Calculated properties

Calculations on Fr3Mn2Cl7 in I4/mmm with r2SCAN+U+rVV10 yield a field gradient Vzz (Mn) of -1.37 ×10²¹ V/m², a field gradient's asymmetry (Mn) of 0.00, a quadrupole coupling size (Mn) of 11.0 MHz and a highest NQR line (Mn) of 3.29 MHz. Calculations on WTl2RbCl8 in P2/m, #10 with r2SCAN+U+rVV10 yield a sizes of spin moments (with spin-orbit coupling, W) of 0.68 μB. Calculations on Ti(HAsO4)2·H2O in P2_1/c, #14 with r2SCAN+rVV10 yield a hole density of states mass of 14 m_e, an effective density of valence states at 300 K of 1.3e+21 per cm³ and a distance to the next valence band of 0.00 eV. Calculations on La2Ni3AlSi4 in P-4m2 with r²SCAN yield a colour CIELAB (L*) of 73, a colour CIELAB (a*) of 2, a colour CIELAB (b*) of 0.00 and a colour CIELAB (C*) of 2. With r²SCAN, we obtain for Ag2MgCa3 in P4/mmm, #123 a bulk modulus of 34 GPa. Calculations on Sc2SeS in R-3m, #166 with r²SCAN yield a states at the Fermi level per eV per atom of its element (Sc 3d) of 0.84, a states at the Fermi level per eV per atom of its element (Se 4p) of 0.065 and a states at the Fermi level per eV per atom of its element (S 3p) of 0.033. Calculations on Y3Te2Se2 in C2/m, #12 with r2SCAN+rVV10 yield an interband ε2 (0.5 eV) of 4.4, an interband ε2 (0.75 eV) of 2.7, an interband ε2 (1 eV) of 3.0, an interband ε2 (1.25 eV) of 2.6, an interband ε2 (1.5 eV) of 1.0 and an interband ε2 (2 eV) of 0.79. With HSE, we obtain for CuKF6 in R-3m, #166 a computed band gap of 2.56 eV. With r2SCAN+rVV10, we obtain for InNi2Te3 in P-3m1, #164 a nearest neighbours (Ni–Te) of 2.51 Å and a nearest neighbours (Ni–In) of 2.71 Å. Calculations on AgPd7Sb2 in I4/mmm, #139 with r²SCAN yield a field gradient Vzz (Ag) of 0.57 ×10²¹ V/m², a field gradient's asymmetry (Ag) of 0.00, a field gradient Vzz (Sb) of -7.96 ×10²¹ V/m², a field gradient's asymmetry (Sb) of 0.00, a quadrupole coupling size (Sb) of 104 MHz and a highest NQR line (Sb) of 31.3 MHz. Calculations on NiFeTi2Sb2 in R3m, #160 with r²SCAN yield an energy of formation of -0.57 eV per atom. Calculations on SnInNb14 in Cmmm, #65 with r²SCAN yield a states at the Fermi level of 1.04 per eV per atom.